Calculated properties

Mo$_{2}$CoNi [No. 25] by r²SCAN -> net magnetic moment μ 0.00 μB per atom
BaFeO$_{2}$Br [No. 12] by r2SCAN+U -> net magnetic moment μ 0.00 μB per atom
FeNi3 [Imm2] by r²SCAN -> net magnetic moment μ 1.26 μB per atom [expt.: FeNi3 (Cu3Au type, Pm-3m): saturation moment per atom 1.2 μB (ordered, approximate)]
KNa$_{2}$IrO$_{4}$ [No. 82] by r²SCAN -> net magnetic moment μ 0.25 μB per atom
NaIn$_{2}$VCl$_{6}$ [No. 58] by r2SCAN+U+rVV10 -> net magnetic moment μ 0.00 μB per atom
Na3Pb2TcO6 [C2/m] by r²SCAN -> net magnetic moment μ 0.17 μB per atom
Sc$_{4}$C$_{2}$P [No. 63] by r²SCAN -> net magnetic moment μ 0.00 μB per atom
GdScH2Br4 [P-6m2] by r2SCAN+rVV10 -> net magnetic moment μ 0.00 μB per atom
ZnNi$_{5}$Se$_{8}$ [No. 216] by r²SCAN -> net magnetic moment μ 0.15 μB per atom
Cs$_{3}$Be$_{2}$F$_{8}$ [No. 166] by r²SCAN -> net magnetic moment μ 0.08 μB per atom
NbMn$_{4}$Pt$_{15}$ [No. 123] by r²SCAN -> net magnetic moment μ 0.95 μB per atom
Ca$_{2}$Ni$_{3}$PtGe$_{4}$ [No. 115] by r²SCAN -> net magnetic moment μ 0.06 μB per atom
Li$_{2}$CrHfS$_{4}$ [No. 10] by r²SCAN -> net magnetic moment μ 0.00 μB per atom
Sc$_{5}$Sb$_{3}$ [No. 193] by r²SCAN -> net magnetic moment μ 0.17 μB per atom
CuPdOSe [No. 129] by r²SCAN -> net magnetic moment μ 0.00 μB per atom
NaCaMn3Si5O14(OH) [P-1] by r2SCAN+U -> net magnetic moment μ 0.00 μB per atom
Cs$_{2}$Zn$_{2}$CrTe$_{4}$ [No. 12] by r2SCAN+rVV10 -> net magnetic moment μ 0.00 μB per atom
Ruddlesden–Popper Sr$_{4}$Ru$_{3}$O$_{10}$ [No. 64] by r²SCAN -> net magnetic moment μ 0.35 μB per atom
CeGa$_{3}$(BO$_{3}$)$_{4}$ [No. 155] by r2SCAN+U -> net magnetic moment μ 0.05 μB per atom
ScTaFeCo [No. 99] by r²SCAN -> net magnetic moment μ 0.00 μB per atom
KLiCuBr$_{4}$ [No. 2] by r2SCAN+rVV10 -> net magnetic moment μ 0.00 μB per atom
PuOCl2 [Immm] by r2SCAN+rVV10 -> net magnetic moment μ 1.00 μB per atom
ZnNiTi(PO$_{4}$)$_{3}$ [No. 161] by r2SCAN+U -> net magnetic moment μ 0.06 μB per atom
La$_{2}$B$_{3}$C$_{2}$ [No. 10] by r²SCAN -> net magnetic moment μ 0.10 μB per atom
ScU$_{3}$O$_{10}$ [No. 2] by r2SCAN+U -> net magnetic moment μ 0.00 μB per atom
ZrNb$_{3}$S$_{6}$ [No. 182] by r²SCAN -> net magnetic moment μ 0.10 μB per atom
RbMnF$_{4}$ [No. 14] by r2SCAN+U -> net magnetic moment μ 0.67 μB per atom
Ti2Pd2Au2InAl [P-4m2] by r²SCAN -> net magnetic moment μ 0.07 μB per atom
WMnPt$_{14}$ [No. 123] by r²SCAN -> net magnetic moment μ 0.00 μB per atom
C15 HfZn$_{2}$ [No. 227] by r²SCAN -> net magnetic moment μ 0.34 μB per atom
Sc5Si2Te2 [Cmce] by r²SCAN -> net magnetic moment μ 0.22 μB per atom
CsBe$_{2}$TiF$_{8}$ [No. 2] by r2SCAN+U -> net magnetic moment μ 0.08 μB per atom